[HSE] RbCsC2N2 (#6), (1,1) superlattice: mean separation ⟨d⟩ between cesium and its 8 closest neighbors = 3.389 Å, mean separation ⟨d⟩ between rubidium and its 8 closest neighbors = 3.332 Å